Computed values

Q: What does DFT-PBEsol give for a step-edge kink (close-packed B step with triangular microfacets) on the (111) facet of platinum (Pt) [#225] (modeled as a stepped and kinked (9 11 5) surface, not reconstructed, inter-kink distance = 6.9 Å, terrace width = 8.0 Å) (remark: the same calculation in r2SCAN+rVV10 missed its lab check)?
A: The kink creation energy is 317 meV, the average distance between independent, thermally generated kinks as estimated at 25 °C is 32000 nm, the average distance between independent, thermally generated kinks as estimated at 200 °C is 330 nm and the average distance between independent, thermally generated kinks as estimated at 400 °C is 33 nm.